Simulation summary

formula	system	theory	remark	result
slab model of the monoclinic ZrO₂ (100) surface (P21/c, free-standing, 6 cation layers)	2 O replaced by 2 F apiece on each surface per 28 Å² cell	r2SCAN+rVV10	not checked against measurements	vertical distance from cation layer 1 to cation layer 2, counted from the surface and averaged over the upper and lower faces 2.529 Å; vertical distance from cation layer 2 to cation layer 3, counted from the surface and averaged over the upper and lower faces 2.765 Å; vertical distance from cation layer 3 to cation layer 4, counted from the surface and averaged over the upper and lower faces 2.321 Å
vacuum-separated HfO₂ (001) slab containing 6 cation planes and constructed from the antipolar orthorhombic structure (space group Pbca)	indexed with a = 10.0 Å, b = 5.2 Å, c = 5.0 Å, coverage of 2 HF per 52 Å² on each surface	r2SCAN+rVV10	not checked against measurements	vertical distance from cation layer 1 to cation layer 2, counted from the surface and averaged over the upper and lower faces 2.282 Å; vertical distance from cation layer 2 to cation layer 3, counted from the surface and averaged over the upper and lower faces 2.581 Å; vertical distance from cation layer 3 to cation layer 4, counted from the surface and averaged over the upper and lower faces 2.529 Å
slab model of the monoclinic Hf₀.₅Zr₀.₅O₂ (110) surface (P21/c, free-standing, 8 cation layers)	Hf/Zr alternating plane by plane, after adsorption of 1 H₂O per side per 38 Å² cell	r2SCAN+rVV10	not checked against measurements; sensitive to the arrangement of H	interlayer separation Δz between cation planes 1 and 2 (plane 1 on the higher-vacuum-level side) 1.341 Å; interlayer separation Δz between cation planes 2 and 3 (plane 1 on the higher-vacuum-level side) 2.212 Å; interlayer separation Δz between cation planes 3 and 4 (plane 1 on the higher-vacuum-level side) 1.462 Å; interlayer separation Δz between cation planes 4 and 5 (plane 1 on the higher-vacuum-level side) 2.154 Å; interlayer separation Δz between cation planes 5 and 6 (plane 1 on the higher-vacuum-level side) 1.463 Å; interlayer separation Δz between cation planes 6 and 7 (plane 1 on the higher-vacuum-level side) 2.209 Å